Calculated properties

As3 P1 Zr4 (R$\bar{3}$m) | r²SCAN | average QTAIM charge of Zr: 1.69 e | average QTAIM charge of As: -1.63 e | average QTAIM charge of P: -1.86 e
As3 N1 Ti5 (P6$_3$/mcm) | r²SCAN | average QTAIM charge of Ti: 1.33 e | average QTAIM charge of As: -1.63 e | average QTAIM charge of N: -1.75 e
platinum zinc antimonide Pt$_{12}$ZnSb$_3$ (P4/mmm) | r²SCAN | average QTAIM charge of Pt: -0.33 e | average QTAIM charge of Zn: 0.78 e | average QTAIM charge of Sb: 1.08 e
Fe3 Li2 O14 P4 (P2$_1$/c) | r²SCAN+U | average QTAIM charge of Li: 0.92 e | average QTAIM charge of Fe: 1.54 e | average QTAIM charge of P: 3.88 e | average QTAIM charge of O: -1.57 e
LaCr(PO4)2 (P-3) | r²SCAN+U | average QTAIM charge of La: 2.30 e | average QTAIM charge of Cr: 2.00 e | average QTAIM charge of P: 3.89 e | average QTAIM charge of O: -1.51 e
F1 O4 Sb3 (P2/c) | r²SCAN | average QTAIM charge of Sb: 2.00 e | average QTAIM charge of O: -1.29 e | average QTAIM charge of F: -0.81 e
Ba1 Ge1 O8 V2 (P$\bar{3}$) | r²SCAN | average QTAIM charge of Ba: 1.69 e | average QTAIM charge of Ge: 2.63 e | average QTAIM charge of V: 2.27 e | average QTAIM charge of O: -1.11 e
lead cadmium platinum oxide Pb$_2$CdPtO$_6$ (Cmmm) | r²SCAN | average QTAIM charge of Pb: 2.05 e | average QTAIM charge of Cd: 1.34 e | average QTAIM charge of Pt: 1.01 e | average QTAIM charge of O: -1.07 e
Sr2AgGa2 (C2/m) | r²SCAN | average QTAIM charge of Sr: 1.33 e | average QTAIM charge of Ag: -0.81 e | average QTAIM charge of Ga: -0.92 e
Cl10 K3 N1 Re2 (I4/mmm) | r²SCAN+rVV10 | average QTAIM charge of K: 0.89 e | average QTAIM charge of Re: 2.04 e | average QTAIM charge of N: -0.89 e | average QTAIM charge of Cl: -0.59 e
yttrium aluminum oxide Y$_3$AlO (Cmcm) | r²SCAN | average QTAIM charge of Y: 1.25 e | average QTAIM charge of Al: -2.18 e | average QTAIM charge of O: -1.57 e
Zr$_2$NiZn intermetallic (P4/mmm) | r²SCAN | average QTAIM charge of Zr: 1.23 e | average QTAIM charge of Ni: -1.37 e | average QTAIM charge of Zn: -1.08 e
strontium rhodium phosphide SrRh$_2$P$_2$ (I4/mmm) | r²SCAN | average QTAIM charge of Sr: 1.43 e | average QTAIM charge of Rh: -0.21 e | average QTAIM charge of P: -0.50 e
Rh$_4$PtZn$_5$ intermetallic (P4/mmm) | r²SCAN | average QTAIM charge of Rh: -0.47 e | average QTAIM charge of Pt: -0.67 e | average QTAIM charge of Zn: 0.51 e
CdGeI4 (C2/m) | r²SCAN+rVV10 | average QTAIM charge of Cd: 0.90 e | average QTAIM charge of Ge: 0.75 e | average QTAIM charge of I: -0.41 e
Mo$_4$Fe$_3$ intermetallic (P6/mmm) | r²SCAN | average QTAIM charge of Mo: 0.18 e | average QTAIM charge of Fe: -0.25 e